Calculated properties

r2SCAN+D3(BJ)-ATM gives P substituting for O (next to 2 Cd and 4 Mg) in Mg2CdZnO4 (P4/mmm) (1 in 16) a substitution energy of 7.2 eV.
PET-MAD-S 1.6 (machine-learned potential) predicts that chlorine replacing sulfur (ClS) in ordered Cd₀.₂₅Zn₀.₇₅Se₀.₂₅S₀.₂₅Te₀.₅ (Cm) (1 of 4 replaced) has a substitution energy of 0.4 eV.
PET-OMat-S (machine-learned potential) gives strontium replacing potassium (SrK) in KLaTi₂O₆ (P4/mmm) (1 of 4 replaced) a substitution energy of -2.3 eV.
DFT-PBE gives iron replacing manganese (FeMn) in MnSiO₄ (Cmmm) (1 of 6 replaced) a substitution energy of 1.7 eV.
DFT-PBE gives aluminum replacing silicon (AlSi) in TaSiC₂ (P6₃mc) (1 of 8 replaced) a substitution energy of -0.3 eV.
PBE+D3(BJ) gives As substituting for Se (next to 1 Bi and 2 Sb) in BiSbSe2I2 (Pmn21) (1 in 8) a substitution energy of 1.5 eV.
DFT-PBE gives phosphorus replacing oxygen (PO) in MnO₂ (manganese(IV) oxide) (P4₂nm) (1 of 24 replaced) (remark: doubtful) a substitution energy of 2.6 eV.
WC gives tin replacing aluminum (SnAl) in BaAlSiH (P3m1) (1 in every 9, with +0.5% equibiaxial strain parallel to (0001) in the ordered crystal's frame) (remark: doubtful: it includes the strain energy of another functional's geometry) a substitution energy of 0.8 eV.
DFT-PBE gives palladium replacing iridium (PdIr) in IrSi (iridium monosilicide) (P2₁3) (1 of 16 replaced) (remark: doubtful: it includes the strain energy of another functional's geometry) a substitution energy of 0.1 eV.
PET-OMat-S (machine-learned potential) gives iodine replacing sulfur (IS) in a sheet of GeSSe (1 of 12 replaced) a substitution energy of -0.3 eV.
DFT-r2SCAN gives boron replacing carbon (BC) (next to 4 Si) in WSiC₂ (P3m1) (1 of 16 replaced) a substitution energy of 1.2 eV.
PET-OMAD-S (machine-learned potential) gives tantalum replacing niobium (TaNb) in TiNbN₂ (Pmm2) (1 of 8 replaced) a substitution energy of 0.0 eV.
MACE-MPA-0 (machine-learned potential) predicts that nitrogen replacing oxygen (NO) in rutile (titanium(IV) oxide) (1 of 16 replaced) has a substitution energy of 4.2 eV.
DFT-PBEsol predicts that N substituting for H in delta-TiH2 (Fm-3m) (1 in 16) has a substitution energy of -1.0 eV.
DFT-PBEsol gives antimony replacing silicon (SbSi) (site 3 of 4) in Ge₂Si (P3m1) (1 of 12 replaced) a substitution energy of 0.8 eV.
MACE-MPA-0 (machine-learned potential) gives Zn substituting for Sn in delta-AuSn (P63/mmc) (1 in 16) a substitution energy of 0.3 eV.